formula & case & functional & remark & stable charge with the Fermi level at the VBM of GaN [e] & stable charge with the Fermi level at the CBM of GaN [e] \\
\hline
an N vacancy with added F near the interface of HfO2 on GaN(0001) & 1.5 Å into the GaN from interface 1, the Ga face, (0001), of GaN against HfO2 & HSE06 & one site in one model; shallow levels aren't counted; includes a wider rearrangement of the stack; its depth differs with its charge & 2 & 0.00 \\
interstitial H near Si₃N₄-covered polar faces of GaN & 1.0 Å into the amorphous Si3N4 from interface 1, the Ga face, (0001), of GaN against Si3N4, bonded to 1 N at charge +1, bonded to 1 Si at charge -1 & HISS & one site in one model; shallow levels aren't counted; the defect moves or rebonds away from this site & 1 & -1 \\
vacant O site near the boundary between Al₂SiO₅ and GaN(0001) & 1.5 Å into the amorphous Al2SiO5 from interface 2, the N face, (000-1), of GaN against Al2SiO5, at a site bonded to 2 Al + 1 Si & HISS & one site in one model; shallow levels aren't counted; the defect moves or rebonds away from this site; its rebonding leaves an atom further out short of a bond; a lower structure may be missing & 2 & 0.00 \\
C at the N site near the GaN(0001) interface with Al₂O₃ on top & 1.5 Å into the GaN from interface 1, the Ga face, (0001), of GaN against Al2O3 & HISS & one site in one model; shallow levels aren't counted; includes a wider rearrangement of the stack; its depth differs with its charge & 4 & -1 \\